DFT results

compound & space group & case & method & remark & result \\
\hline
Hf$_3$ZrS$_5$Se$_3$ & Cm & +1% equibiaxial strain in (100) & r²SCAN+D3(BJ) & - & a-axis length 24.84 Å; lattice constant b 3.721 Å; cell parameter along the c axis 6.439 Å; calculated density 5.905 g/cc; mean nearest-neighbour distance 2.581 Å; minimum distance from Zr to its nearest neighbors 2.563 Å \\
CdZnMn$_4$O$_8$ & F222 & +3% equibiaxial strain in (001) & PBEsol & - & a-axis length 8.255 Å; lattice constant b 8.413 Å; cell parameter along the c axis 9.143 Å; calculated density 5.497 g/cc; mean nearest-neighbour distance 1.941 Å; minimum distance from O to its nearest neighbors 1.910 Å \\
Sb$_2$V$_4$O$_{11}$ & C2/m & - & PBE+U & - & a-axis length 14.66 Å; lattice constant b 3.789 Å; cell parameter along the c axis 10.13 Å; lattice angle β of the conventional cell 132.7 deg \\
HfSi3O8 & P3 & - & PBE & doubtful & a-axis length 5.331 Å; average distance from the Hf site to its 4 nearest neighbors 1.938 Å \\
Ga$_6$AsN$_5$ & P31m & +1.2% equibiaxial strain in (0001) & PBEsol & - & a-axis length 5.811 Å; cell parameter along the c axis 5.362 Å; calculated density 5.965 g/cc; mean nearest-neighbour distance 2.000 Å; minimum distance from Ga to its nearest neighbors 1.943 Å; largest Ga–ligand distance in the first coordination shell 2.066 Å \\
CaCdSbI & Pmm2 & under 1 GPa pressure & PBE & - & a-axis length 4.959 Å; lattice constant b 5.403 Å; cell parameter along the c axis 6.275 Å; calculated density 3.962 g/cc; mean nearest-neighbour distance 2.897 Å; average distance from the Sb site to its 4 nearest neighbors 2.891 Å \\
Ge$_2$SbGaTe$_5$ & P3m1 & -1% equibiaxial strain in (0001) & rev-vdW-DF2 & - & a-axis length 4.158 Å; cell parameter along the c axis 16.86 Å; calculated density 6.411 g/cc; mean nearest-neighbour distance 2.917 Å; minimum distance from Te to its nearest neighbors 2.773 Å; largest Te–ligand distance in the first coordination shell 3.175 Å \\
Al2NP & P3m1 & - & PBE & - & a-axis length 3.485 Å; cell parameter along the c axis 5.797 Å; calculated density 2.694 g/cc; mean nearest-neighbour distance 2.037 Å \\
Ta$_5$W$_2$C$_7$ & R$\bar{3}$m & +2.25% equibiaxial strain in (0001) & r²SCAN & - & a-axis length 3.207 Å; cell parameter along the c axis 52.79 Å; calculated density 14.37 g/cc; mean nearest-neighbour distance 2.226 Å; minimum distance from W to its nearest neighbors 2.185 Å; largest W–ligand distance in the first coordination shell 2.243 Å \\
TaW$_2$ & Fmmm & - & PBEsol & - & a-axis length 3.185 Å; lattice constant b 4.528 Å; cell parameter along the c axis 13.51 Å; calculated density 18.70 g/cc; mean nearest-neighbour distance 2.726 Å \\
Li$_3$Cr$_3$VO$_8$ & C2/m & - & PBE+U & - & a-axis length 10.21 Å; lattice constant b 5.978 Å; cell parameter along the c axis 5.961 Å; lattice angle β of the conventional cell 125.7 deg \\
AuCuSn$_2$ & P3m1 & -1% [0001] uniaxial strain & r²SCAN & - & a-axis length 4.267 Å; cell parameter along the c axis 15.71 Å; calculated density 10.01 g/cc; mean nearest-neighbour distance 2.652 Å; minimum distance from Sn to its nearest neighbors 2.737 Å; largest Sn–ligand distance in the first coordination shell 2.846 Å \\